DFT results

cubic yttrium sesquioxide (Ia-3, cubic), N(O)-V(Y) complex, charge -3, spin 1/2, on the Y site with 6 O at a mean 2.28 Å, about C1 symmetry, nucleus: Y with 1 N at 2.22 Å and 5 O at 2.27 to 2.36 Å, 2.22 Å from the atom with the most spin; DFT-HSE06 (remark: the isotropic part lacks core polarization); ⁸⁹Y isotropic hyperfine coupling constant 6.49 MHz; Y-89 axial HFCC b (A∥ = a_iso + 2b) -1.31 MHz